First-principles data

According to HSE06+SOC, valence-band holes in Ba1 Bi1 O6 Sb1 Sr1 (space group R3, No. 146) has a maximum power factor divided by relaxation time at room temperature of 25 ×10¹⁰ W/(m K² s), a maximum power factor divided by relaxation time at 600 K of 48 ×10¹⁰ W/(m K² s) and a maximum power factor divided by relaxation time at 900 K of 63 ×10¹⁰ W/(m K² s).
At the HSE06+SOC level, n-type carriers in Ba1 O13 S4 (space group C2/c, No. 15) shows a 900 K Seebeck coefficient when doped to 1e+18 carriers per cubic centimeter of -605 μV/K, a 900 K Seebeck coefficient when doped to 1e+19 carriers per cubic centimeter of -408 μV/K, a 900 K Seebeck coefficient when doped to 1e+20 carriers per cubic centimeter of -216 μV/K and a 900 K Seebeck coefficient when doped to 1e+21 carriers per cubic centimeter of -58 μV/K.
At the HSE06+SOC level, Cu2 Se3 Si1 Te1 Zn1 (space group Cm, No. 8) shows an intrinsic Seebeck coefficient at 900 K of -390 μV/K.
According to r2SCAN+rVV10, Br6 In1 Y1 (space group C2, No. 5) (at 300 K) has a median speed of the phonons responsible for heat conduction along the easiest heat-flow direction of 1.0 km/s and a median phonon scattering time for heat-carrying modes in the direction of best heat conduction of 9.6 ps.
According to r2SCAN, Sr2CaAlO4F (space group Fmmm) has an optical dielectric constant of 3.21, an ionic contribution to the dielectric constant of 12.6, a real part of the refractive index of 1.79, a birefringence magnitude of 0.008, a sub-bandgap reflectance of 0.080 and an electronic polarisability of 12.2 Å³ per formula unit.
According to r2SCAN, Ba1 O7 Si2 Zn2 (space group Cmcm, No. 63) has an α_e of 2.85, an electron-polaron binding energy E_b of 136 meV, a conduction-band polaron mass of 0.76 m0, a hole–LO-phonon Fröhlich coupling α_h of 7.79 and an effective longitudinal optical phonon frequency of 46 meV.
According to r2SCAN+SOC, valence-band holes in celestine (SrSO4) (space group Pnma, No. 62) has a 600 K Seebeck coefficient when doped to 1e+18 carriers per cubic centimeter of 809 μV/K, a 600 K Seebeck coefficient when doped to 1e+19 carriers per cubic centimeter of 611 μV/K, a 600 K Seebeck coefficient when doped to 1e+20 carriers per cubic centimeter of 413 μV/K and a 600 K Seebeck coefficient when doped to 1e+21 carriers per cubic centimeter of 219 μV/K.
According to r2SCAN+rVV10, C10H12Br2CuN4O2 (space group P-1, No. 2) has a frequency of the highest phonon mode of 3218 1/cm, a frequency of the uppermost LO branch as q → 0 of 3218 1/cm, an arithmetic mean of the phonon frequencies of 1062 1/cm, a first-moment Debye temperature of 2037 K, a largest gap in the phonon spectrum of 1412 1/cm and a vibrational zero-point energy of 197.4 meV/atom.